[transition-state theory on PBEsol with r²SCAN+rVV10's prefactor] single indium adatom at an A-type step, with its square microfacet, on Ir(111) (remark: the same calculation in r2SCAN+rVV10 missed its lab check on barriers; only a scale, as the barrier is under 3 kT): per-path rate constant for adatom hopping on the terrace at 25 °C = 8.4e+10 s⁻¹, per-path rate constant for adatom hopping on the terrace at 100 °C = 1.4e+11 s⁻¹, per-path rate constant for adatom hopping on the terrace at 250 °C = 2.5e+11 s⁻¹, per-path rate constant for adatom hopping on the terrace at 400 °C = 3.4e+11 s⁻¹
[transition-state theory on RPBE with PBEsol's prefactor] a single Cu adatom at an A step (with a square microfacet) of Pd(111) (remark: the same calculation in r2SCAN+rVV10 missed its lab check on barriers; the slab's magnetism may be an artefact; only a scale, as the barrier is under 3 kT): per-path rate constant for adatom hopping on the terrace at 250 °C = 2.1e+11 s⁻¹, per-path rate constant for adatom hopping on the terrace at 400 °C = 3.6e+11 s⁻¹
[transition-state theory on r²SCAN+rVV10] one adsorbed cobalt atom at a step with a triangular microfacet (B type) on the (111) surface of gold (remark: this method missed its lab check on barriers; only a scale, as the barrier is under 3 kT): per-path rate constant for adatom hopping on the terrace at 250 °C = 1.8e+11 s⁻¹, per-path rate constant for adatom hopping on the terrace at 400 °C = 2.9e+11 s⁻¹
[transition-state theory on PBEsol with r²SCAN+rVV10's prefactor] single platinum adatom at an A-type step, with its square microfacet, on Cu(111) (remark: the same calculation in r2SCAN+rVV10 missed its lab check on barriers; the adatom is metastable, as it's lower once it enters or rearranges the surface): per-path rate constant for adatom hopping on the terrace at 25 °C = 4.5e+10 s⁻¹